Computed values

optB88-vdW//rev-vdW-DF2 predicts that the reaction Si2Cl6* → 2 SiCl3* on Ni-terminated δ-Ni2Si(100) (axes b < a < c) precovered with 1.9 PF3 per nm² (supercell area of 1.05 nm²) (remark: the same calculation in rev-vdW-DF2 missed its lab check on clean surfaces' barriers; close to its periodic image, so may depend on the cell's size; only an estimate, as no saddle converged; the clean surface's value is doubtful) has an energy of the transition state less that on the clean surface, both relative to the gas of 0.20 eV. ωB97X-D3(BJ) gives the association complex formed by InH2(CH3) and AlH3 in the gas phase before they exchange ligands to yield InH3 and AlH2(CH3) (spin singlet) an entropy at 298 K and 1 bar relative to the separated reactants of -148.8 J/(mol K), a In-Al distance (additional bond between the two reactants) of 2.75 Å, a In-Al Mayer bond order (additional bond between the two reactants) of 0.30, a H-Al distance (additional bond between the two reactants) of 1.73 Å, a H-Al Mayer bond order (additional bond between the two reactants) of 0.58 and a total Hirshfeld charge on the first reactant's atoms of 0.11 e. binary-encounter-Bethe (BEB) theory on Hartree-Fock orbitals with an ωB97M-V threshold gives gaseous BF(NH2)2 (name: diaminofluoroborane) (remark: this method missed its lab check) a peak total electron-impact ionization cross section of 7.35 Å². r2SCAN ΔSCF on r2SCAN+rVV10 geometries predicts that an N atom (bonded to 2 C and Zr) of intact adsorbed Zr(NEtMe)4 on bare Ru(0001) slab (areal coverage of 0.63 per square nanometer) (remark: not checked against measurements) has an initial-state part of the N 1s shift (relative to N bonded to 2 C and Zr in gaseous Zr(NEtMe)4, after adding the adsorbate-free surface's work function) of 1.75 eV. r2SCAN+rVV10 on rescaled rev-vdW-DF2 geometries predicts that the ScSi(010) slab with one Pd atom substituted at the Si site 0.4 Å below its Sc-terminated surface (b > a > c) (remark: the same calculation in rev-vdW-DF2 missed its lab check on pure metals; reference state: run without spin, though it may be magnetic) has a segregation energy (from the like site 5.4 Å deep, negative if this site is favored) of -0.21 eV. r2SCAN + T-matrix and Boltzmann transport predicts that Mn on Ga's site in zinc-blende GaSb (F-43m) (charge -1, 5 unpaired electrons, no free-carrier scattering, 1e20 defects/cm³, 300 K, relaxation-time approximation) (remark: this method missed its lab check on dopants that give free carriers; the defect's scattering is probably a little low; leaves out scattering by the defect's spin or reorientation) has a phonon frequency (below which 50% of the heat is carried) of 1.1 THz and a phonon mean free path (below which 50% of the heat is carried) of 390 nm. r2SCAN+rVV10 gives O-covered (0.6 per nm²) rearranged C54-TiSi2(001), starting from the bare surface (1.57 nm² supercell) (remark: a rebuilt layer, which a real surface needn't reach; from a provisional projection) a mean O-Si ICOHP (added O bonded to 1 Si and 2 Ti) of -6.94 eV, a mean O-Si bond order ICOBI (added O bonded to 1 Si and 2 Ti) of 0.64, a mean O-Ti ICOHP (added O bonded to 1 Si and 2 Ti) of -3.41 eV and a mean O-Ti bond order ICOBI (added O bonded to 1 Si and 2 Ti) of 0.49. B3LYP-D4/C-PCM predicts that the second intermediate in the aqueous cleavage of the Si-Si bond of SiF3-SiH2CH3 (a cluster model of carbon-doped silicon) by water (3 further explicit waters, in pure water, associative path; at this point: adduct) has a Si-Si distance (bond to the leaving group) of 2.358 Å. G0W0@ωB97X-D3(BJ)//ωB97X-D3(BJ) predicts that gaseous SiF3(OSiH3) (name: trifluoro(siloxy)silane) has a binding energy of occupied level 7 (counted from the highest, with levels of like energy grouped) of 17.6 eV, a binding energy of occupied level 8 (counted from the highest, with levels of like energy grouped) of 18.6 eV and a binding energy of occupied level 9 (counted from the highest, with levels of like energy grouped) of 19.6 eV. DFT (r2SCAN) gives trigonal Pd2Al3(10-10) (P-3m1, no. 164) (D513, slab thickness 18.2 Å, 1×1 in-plane cell relaxed, cleaved between layers 1.22 Å apart with Al outermost on one side and Pd and Al on the other, for the Al atom 0.98 Å below the outermost atom on the Pd-Al side) an outward displacement from the bulk site of 0.07 Å, a lateral displacement from the bulk site of 0.06 Å, a Bader charge of 1.76 e and a shortest Al-Pd distance of 2.512 Å. LAK with a full core hole on r2SCAN geometries gives an O atom (neighbours Ga at 1.85 Å (which has 4 O), Ga at 1.85 Å (4 O), Ga at 1.97 Å (5 O); 2.5 Å from the defect) at an O vacancy (charge 0; the missing O was bonded to 3 Ga; nearest metals Ga at 1.5 Å, Ga at 2.0 Å, Ga at 2.1 Å, In at 3.5 Å and Ga at 3.7 Å) in amorphous indium-gallium oxide (1:5 In:Ga) (remark: such values missed their lab check; a learned potential made the glass) a shift of the onset of the O K-edge absorption (relative to the same atom without the defect) of 0.01 eV and a shift of the centroid of the O K-edge absorption (relative to the same atom without the defect) of -0.07 eV. rev-vdW-DF2 with HSE06 band edges gives Br on N's site in ScAl7N8 (Cm) (an ordered alloy, on the 2a site with 4 Al neighbours at a mean 1.94 Å, with the pure elements as reservoirs) (remark: not converged with the cell's size; not checked against measurements) a formation energy with Fermi level in mid gap of 3.76 eV and a most stable charge with Fermi level in mid gap of 2 e. r2SCAN+rVV10 gives the reaction Si-Si + H2 → Si-H + H-Si of one molecule with one Si-Si bond in a-SiOₓ (x = 1.5, Si44O66 model) (representative 2.34 Å Si–Si bond, attacked Si with 2 O + 2 Si neighbours, leaving Si with 4 Si at 96°, 97°, 104° to the bond) (remark: the glass is a bond-switching model) a zero-point correction to the energy of the molecule beside the bond before it reacts (relative to the free gas and the empty glass) of 0.15 eV and a zero-point correction to the reaction energy (from the free gas and the empty glass) of 0.18 eV. r2SCAN on HSE06 geometries gives a Pt atom occupying a Si lattice site (Pt(Si)) in 4H-carborundum (4H polytype, charge 0, spin 1, on the hexagonal site of Si, about Cs symmetry, nucleus: Si with 4 C at 1.85 to 1.89 Å, 3.13 Å from the atom with the most spin, mean of 2 alike) (remark: the ground state is unsure) a net spin on the atom (in its Voronoi cell) of 0.025 electrons. DFT (PBEsol) predicts that an anatase cell of 16 TiO2 units with 2 La and 1 W occupying Ti positions (lowest-energy configuration found, relaxed to zero stress, space group P1, parent anatase axes with a ≤ b, single domain at 0 K and constant strain) (remark: the same calculation in r2SCAN+rVV10 missed its lab check; the cell is polar, so this may be a frozen ferroelectric's response) has a permittivity between fields of ±1 MV/cm (along b) of 58.5, a polarization induced by 1 MV/cm (along b, in the stiffer sense) of 4.96 μC/cm², an energy density stored at 1 MV/cm (along b, in the stiffer sense) of 2.44 J/cm³, a polarization induced by 1 MV/cm (along b, in the softer sense) of 5.22 μC/cm² and an energy density stored at 1 MV/cm (along b, in the softer sense) of 2.59 J/cm³. HISS gives a defect pair of a Ga monovacancy and an Al atom occupying a Ga lattice site (V(Ga)–Al(Ga)) in monoclinic InGaZnO4 (indium gallium zinc oxide) (P2/m, no. 10) (ordered cation arrangement, net magnetization 0 μB (q = -1), 1 μB (q = -2), local-minimum rather than ground-state structure for q = -1) (remark: one charge is never the lowest (negative U); this method missed its lab check) a transition level above valence band (-1/-2) of 1.80 eV and a transition level below conduction band (-1/-2) of 2.25 eV. hybrid DFT (HSE06) gives a Cr atom occupying a Ga lattice site (Cr(Ga)) in ZB gallium monoarsenide (lowest formation energy configuration for each q) a relaxation volume (charge -1, Fermi level at the valence band top) of 3.8 Å³, a relaxation volume (charge -1, Fermi level at the conduction band bottom) of -15.0 Å³, a slope of the formation energy with tensile biaxial strain in the (001) plane (charge -1, Fermi level at the valence band top, minimum over orientations) of -78 meV/%, a slope of the formation energy with tensile biaxial strain in the (001) plane (charge -1, Fermi level at the valence band top, maximum over orientations) of 10 meV/%, a slope of the formation energy with tensile strain under uniaxial stress along [110] (charge -1, Fermi level at the valence band top, minimum over orientations) of -38 meV/% and a slope of the formation energy with tensile strain under uniaxial stress along [110] (charge -1, Fermi level at the valence band top, maximum over orientations) of 5 meV/%. DFT (r2SCAN) gives an O atom (bonded to 2 Ga and 1 Zn; 3.16 Å from the defect) at an O vacancy with one H 2.5 Å away (charge -1; as H on metal; the missing O was bonded to 1 Ga and 2 Zn; the metals nearest to the vacant site are Ga at 1.6 Å, Zn at 1.7 Å, Zn at 2.2 Å, Ga at 2.9 Å and Ga at 3.3 Å) in amorphous gallium-zinc oxide (1:1 Ga:Zn) (remark: not checked against measurements; a learned potential made the glass; metals trap two of the electrons; without the cell's charged background, about 0.2 eV higher per unit of positive charge; with the core hole its sign may differ) an initial-state O 1s binding-energy shift (relative to its element's mean in the defect-free film) of -0.47 eV and an initial-state O 1s binding-energy shift (relative to the same atom without the defect) of -0.13 eV. r2SCAN+rVV10 gives α-PbO2-type TiO2 with 1 Zn and 2 Ta both substituting for Ti per 16 formula units (space group C2, fully optimized lattice, most stable atomic arrangement found) (remark: not checked against measurements; the α-PbO2-type cell's phonons weren't tested) a shortest lattice constant of 4.567 Å, a middle lattice constant of 4.917 Å, a longest lattice constant of 5.535 Å, a volume per formula unit of 31.07 Å³ and a largest displacement from an ideal site of 0.12 Å. DFT (PBEsol) gives adsorbed N* on the (110) facet of cubic RuAl (ruthenium monoaluminide) (Pm-3m, no. 221) (unreconstructed stepped (5 4 -1) slab, [1-11]-oriented steps, terraces 10.9 Å wide, one N adatom every 10.3 Å along the step, bound to 1 terrace Ru, 1 step-edge Ru and, at the step base, 1 Ru and 1 Al) (remark: converged only to about 0.04 eV) a change in the work function from the clean surface's of 0.05 eV. RPBE gives a single W adatom on one layer of pseudomorphic Rh on Cu(111) (remark: the same calculation in r2SCAN+rVV10 missed its lab check on metal adatoms; the added element's arrangement is assumed) an adsorption energy from the free atom (negative if bound) of -5.638 eV. DD-r2SCAN predicts that a Te atom occupying an O lattice site (Te(O)) in corundum (aluminum(III) oxide) (spin-polarized, total moment 0 μB at charge state +6 and 1 μB at charge state +5) (remark: it has rearranged away from the named sites; the same atoms are lower as another defect; an unsure charge correction) has a mass-weighted displacement ΔQ between the charge states (+6/+5) of 4.84 amu^½ Å and a largest displacement of an atom between the charge states (+6/+5) of 0.36 Å. PBEsol in Quantum ESPRESSO on r2SCAN+rVV10 geometries predicts that an MFM capacitor at 0 V (ferroelectric: Pca21 ZrO2 (001), both electrodes: Si-terminated NiSi2 (001)) (ferroelectric: 8 cation layers, single domain, electrodes: fluorite-type NiSi2 strained to the ferroelectric, interfaces: abrupt, polarization reference: cubic fluorite) (remark: not checked against measurements; the electrode is strained by up to 5.8%; an electrode reconstructed) has an out-of-plane electric field in the film (negative if it opposes the polarization) of 0.1 MV/cm. DFT (r2SCAN) gives an H atom (neighbours Zn at 1.64 Å (which has 4 O), Zn at 1.66 Å (3 O); nearest O at 2.58 and 2.62 Å) at interstitial H (charge -1; as H on metal; nearest metals Zn at 1.6 Å, Zn at 1.7 Å, Zn at 2.3 Å, Zn at 2.5 Å and Ga at 2.9 Å) in amorphous gallium-zinc oxide (1:2 Ga:Zn) (remark: such values missed their lab check, which had only other elements; a learned potential made the glass; usually not the lowest form at this charge) a quadrupole coupling C_Q of ²H of 0.073 MHz and a field-gradient asymmetry η of 0.32. PBEsol on HSE06 geometries predicts that S on O's site next to W on Hf's site in monoclinic HfO2 (P21/c) (charge 0, spin 1, on the O site with 3 Hf at a mean 2.08 Å, about C1 symmetry, nucleus: O with 1 W at 2.10 Å and 3 Hf at 2.13 to 2.25 Å, 2.1 Å from the atom with the most spin) has an isotropic ¹⁷O hyperfine coupling a of -0.58 MHz, an axial ¹⁷O hyperfine coupling b (A∥ = a + 2b) of -2.84 MHz, a quadrupole coupling eQVzz/h of ¹⁷O of -1.46 MHz and a net spin on the atom (in its Voronoi cell) of 0.077 electrons. DFT (r2SCAN) gives F on O's site next to N on O's site in rhombohedral LaAlO3 (R-3c) (in its lowest form at each charge) (remark: rough, as the host's stress is far from linear; not checked against measurements) a relaxation volume (charge 0) of 3.1 Å³, a slope of the formation energy with tensile biaxial strain in the (001) plane (charge 0) of -55 meV/%, a slope of the formation energy with tensile strain under uniaxial stress along [100] (charge 0, minimum over orientations) of -37 meV/% and a slope of the formation energy with tensile strain under uniaxial stress along [100] (charge 0, maximum over orientations) of 30 meV/%. rev-vdW-DF2 with HSE06 band edges gives a K interstitial (K(i)) in rhombohedral moly disulfide (μ_i = μ_i(pure element) for every species) (remark: a lower state may be missing; not converged with the cell's size; not checked against measurements) a formation energy with Fermi level in mid gap of 1.13 eV and a most stable charge with Fermi level in mid gap of 1 e. PW6B95-D3(BJ) on a saddle from the learned potential OrbMol-v2 predicts that the vapor-phase conversion of CrO2Cl2 and AlH(CH3)2 into CrH(O)2Cl and Al(CH3)2Cl by exchange of ligands (remark: not checked against measurements; DFT didn't confirm this saddle) has a transition-state electronic energy relative to the separated reactants (singlet path, step 2 of 2) of -104.8 kJ/mol. HSE06 on r2SCAN geometries predicts that an O atom (bonded to 2 In and 2 Ga; 3.28 Å from the defect) at interstitial H (charge +1; as a hydroxyl; nearest metals Ga at 2.5 Å, In at 2.6 Å, Ga at 2.7 Å, Ga at 2.8 Å and In at 3.2 Å) in amorphous In-Ga oxide (In:Ga = 1:2) (remark: such values missed their lab check; a learned potential made the glass) has a quadrupole coupling C_Q of ¹⁷O of 3.26 MHz. r2SCAN+rVV10 gives the band of the N-C stretch of CH2 bonded to C and N (mixed with the rock of CH3 bonded to C; C-C stretch of CH3 bonded to C; the lower in wavenumber of 2 such; one mode per cell) at the reacting site before the step (O)2Hf(NEtMe)2* + H2O → (O)2Hf(NEtMe)(OH)* + HNEtMe (earlier: Hf(NEtMe)4 binds at O-H and loses NEtMe as HNEtMe, then the grafted group loses NEtMe as HNEtMe to another O-H) on amorphous SiO2 with 4.1 OH per nm² (1.5 nm² cell) (remark: one small patch, and a learned potential made the glass) a mean length of the stretching bonds of 1.456 Å, a Cartesian force constant between the bond's two atoms (along the bond) of 18.8 eV/Å² and a share of the named motion in the band of 26 %. optB88-vdW//rev-vdW-DF2 gives CH3CCHC(CH3)O on the (001) face of Al/Cu-terminated η2-CuAl in the b < c < a setting (remark: the same calculation in rev-vdW-DF2 missed its lab check) a formation energy (against CH4(g), H2O(g) and H2(g)) of 3.45 eV. DFT (PBEsol) predicts that interstitial B in zinc-blende ZnS (F-43m) (in the lowest form on its migration path) (remark: a rival form or path lies close; not checked against measurements) has a lowest principal value of the elastic dipole (positive if it expands the crystal) (charge -1, Fermi level at the valence band top) of 6.4 eV, a middle principal value of the elastic dipole (positive if it expands the crystal) (charge -1, Fermi level at the valence band top) of 7.2 eV and a highest principal value of the elastic dipole (positive if it expands the crystal) (charge -1, Fermi level at the valence band top) of 9.9 eV.